First-principles data

Formula & Space group & System & Theory & Remark & Result \\
\hline
CrCoPt2(100) surface & I4/mmm, tetragonal & 3.7 Å thin film & PBEsol+DMFT & not the ground state & largest long-lived d-shell local moment in the paramagnetic state 4.549 Bohr magnetons; largest instantaneous d-electron local moment 4.606 Bohr magnetons \\
CuBiO3(100) surface & Pnma, orthorhombic & 9.9 Å thin film & PBEsol+DMFT & - & largest long-lived d-shell local moment in the paramagnetic state 0.328 Bohr magnetons; largest instantaneous d-electron local moment 0.845 Bohr magnetons; quasiparticle mass enhancement factor m*/m_b 1.739 \\
V4ZnC2S(11-20) surface & P-6m2, hexagonal & 4.5 Å thin film & PBEsol+DMFT & - & largest long-lived d-shell local moment in the paramagnetic state 0.204 Bohr magnetons; largest instantaneous d-electron local moment 1.843 Bohr magnetons; quasiparticle mass enhancement factor m*/m_b 1.215 \\
ZrCrGe & P31m, trigonal & neutral Zr-on-Cr antisite (Zr_Cr), calculated in a cell of 27 atoms & PBEsol+DMFT & - & largest long-lived d-shell local moment in the paramagnetic state 2.513 Bohr magnetons; largest instantaneous d-electron local moment 3.099 Bohr magnetons \\
Mg2MnRh3 & P4/mmm, tetragonal & - & PBEsol+DMFT & - & largest long-lived d-shell local moment in the paramagnetic state 3.618 Bohr magnetons; largest instantaneous d-electron local moment 3.780 Bohr magnetons \\
CoTeS2 & R-3m, rhombohedral & - & PBEsol+DMFT & - & largest long-lived d-shell local moment in the paramagnetic state 0.137 Bohr magnetons; largest instantaneous d-electron local moment 1.309 Bohr magnetons \\
RuPt3 & P4/mmm & (110) surface, 3.9 Å film & PBEsol+DMFT & - & largest long-lived d-shell local moment in the paramagnetic state 0.322 Bohr magnetons; largest instantaneous d-electron local moment 1.677 Bohr magnetons; quasiparticle mass enhancement factor m*/m_b 1.144 \\
Fe3PtNi2(110) surface & P4/mmm, tetragonal & 5.5 Å thin film & PBEsol+DMFT & - & largest long-lived d-shell local moment in the paramagnetic state 2.830 Bohr magnetons; largest instantaneous d-electron local moment 2.957 Bohr magnetons \\
TiNb2Ga3 & P2/m, monoclinic & - & PBEsol+DMFT & - & largest long-lived d-shell local moment in the paramagnetic state 0.144 Bohr magnetons; largest instantaneous d-electron local moment 1.708 Bohr magnetons; quasiparticle mass enhancement factor m*/m_b 1.144 \\
Zr2HfMoC4 & P2/m, monoclinic & - & PBEsol+DMFT & - & largest long-lived d-shell local moment in the paramagnetic state 0.144 Bohr magnetons; largest instantaneous d-electron local moment 1.741 Bohr magnetons; quasiparticle mass enhancement factor m*/m_b 1.055 \\
3R-copper aluminum oxide & - & substitutional Pd on the Al site (Pd_Al), site fraction 1/13 & PBEsol+DMFT & - & largest long-lived d-shell local moment in the paramagnetic state 1.273 Bohr magnetons; largest instantaneous d-electron local moment 1.459 Bohr magnetons \\
NbRu2Al & Fm-3m, cubic & substitutional Bi on the Nb site (Bi_Nb), Bi doping level: 12.5% & PBEsol+DMFT & - & largest long-lived d-shell local moment in the paramagnetic state 0.000 Bohr magnetons; largest instantaneous d-electron local moment 1.649 Bohr magnetons \\
TiSiSb & P4/nmm, tetragonal & - & PBEsol+DMFT & - & largest long-lived d-shell local moment in the paramagnetic state 0.119 Bohr magnetons; largest instantaneous d-electron local moment 1.645 Bohr magnetons; quasiparticle mass enhancement factor m*/m_b 1.114 \\
NiAg2Cu4 & R3m, rhombohedral & - & PBEsol+DMFT & - & largest long-lived d-shell local moment in the paramagnetic state 0.321 Bohr magnetons; largest instantaneous d-electron local moment 1.011 Bohr magnetons; quasiparticle mass enhancement factor m*/m_b 1.675 \\
Fe2Ga3 & P-3m1 & (0001) surface, 19.5 Å film & PBEsol+DMFT & - & largest long-lived d-shell local moment in the paramagnetic state 1.848 Bohr magnetons; largest instantaneous d-electron local moment 2.336 Bohr magnetons \\
Sc3Ru3Ge2Si & P-62m & (10-10) surface, 12.0 Å film & PBEsol+DMFT & - & largest long-lived d-shell local moment in the paramagnetic state 0.101 Bohr magnetons; largest instantaneous d-electron local moment 1.462 Bohr magnetons; quasiparticle mass enhancement factor m*/m_b 1.085 \\
ZrV15C8S8 & P3m1, trigonal & - & PBEsol+DMFT & - & largest long-lived d-shell local moment in the paramagnetic state 0.261 Bohr magnetons; largest instantaneous d-electron local moment 1.819 Bohr magnetons \\
InNiBi & F-43m & (110) surface, 6.7 Å film & PBEsol+DMFT & - & largest long-lived d-shell local moment in the paramagnetic state 0.079 Bohr magnetons; largest instantaneous d-electron local moment 0.964 Bohr magnetons; quasiparticle mass enhancement factor m*/m_b 1.213 \\
NiSn2 & Fm-3m, cubic & - & PBEsol+DMFT & - & largest long-lived d-shell local moment in the paramagnetic state 0.039 Bohr magnetons; largest instantaneous d-electron local moment 0.954 Bohr magnetons \\
1T-TiSe2 & P-3m1 & Mo substituting for Ti, 1 in 9 & PBEsol+DMFT & - & largest long-lived d-shell local moment in the paramagnetic state 1.089 Bohr magnetons; largest instantaneous d-electron local moment 2.064 Bohr magnetons \\
PbMn2Cl6(10-11) surface & P-31m, trigonal & 12.4 Å thin film & PBEsol+DMFT & - & largest long-lived d-shell local moment in the paramagnetic state 4.872 Bohr magnetons; largest instantaneous d-electron local moment 4.885 Bohr magnetons \\
SrPd2SnP & Fmm2 & - & PBEsol+DMFT & - & largest long-lived d-shell local moment in the paramagnetic state 0.014 Bohr magnetons; largest instantaneous d-electron local moment 0.678 Bohr magnetons; quasiparticle mass enhancement factor m*/m_b 1.013 \\
Y3ScO6 & R-3, rhombohedral & substitutional Mo on the Y site (Mo_Y), site fraction 1/12 & PBEsol+DMFT & - & largest long-lived d-shell local moment in the paramagnetic state 2.755 Bohr magnetons; largest instantaneous d-electron local moment 2.924 Bohr magnetons \\
Co2NiAg & P4mm, tetragonal & - & PBEsol+DMFT & - & largest long-lived d-shell local moment in the paramagnetic state 1.077 Bohr magnetons; largest instantaneous d-electron local moment 1.698 Bohr magnetons; quasiparticle mass enhancement factor m*/m_b 2.856 \\